1. hexagonal Ti3InN2 (titanium indium nitride) [P63/mmc, hexagonal], neutral hydrogen interstitial (H(i)), 48-atom supercell, referenced to the pure elements: MACE-MPA-0 (machine-learned potential) defect formation energy 0.2 eV
2. monoclinic MgSnZn2O4 (magnesium tin zinc oxide) [Cm, monoclinic], neutral zinc-site vacancy (V(Zn)) (site 2 of 2), 32-atom supercell, referenced to the pure elements: GGA-PBEsol defect formation energy 0.9 eV
3. trigonal HfS2SnTe2 [P-3m1, trigonal], neutral tin-on-tellurium antisite defect (Sn(Te)), 24-atom supercell, referenced to the pure elements: HSE06+D3(BJ) (remark: doubtful: it includes the strain energy of another functional's geometry) defect formation energy 2.8 eV
4. trigonal Br6GeTlY [P312, trigonal], neutral bromine-site vacancy (V(Br)), 27-atom supercell, referenced to the pure elements: HSE defect formation energy 3.1 eV
5. orthorhombic Al2GaNiRh2Ti3 [Amm2, orthorhombic], neutral nitrogen interstitial (N(i)), 27-atom supercell, referenced to the pure elements: PET-OMat-S (machine-learned potential) defect formation energy -0.4 eV
6. orthorhombic ordered Hg0.5Zn0.5Te [Pna21, orthorhombic], neutral zinc-on-mercury antisite defect (Zn(Hg)), 32-atom supercell, referenced to the pure elements: PET-MAD-S 1.6 (machine-learned potential) defect formation energy -0.7 eV
7. tetragonal Sc2Ag3 intermetallic [I4/mmm, tetragonal], neutral nitrogen interstitial (N(i)), 25-atom simulation cell, Sc-rich chemical potentials: PET-OMAD-S (machine-learned potential) defect formation energy -1.9 eV
8. tetragonal Zr3PbO8 (zirconium lead oxide) [I-42m, tetragonal], neutral zirconium-site vacancy (V(Zr)) (8-fold site), 24-atom supercell, referenced to the pure elements: HSE defect formation energy 17.4 eV